Formula	Space group	Method	Volume [Å³ per atom]
La2HfRh4Ge3	P-4m2	r2SCAN	19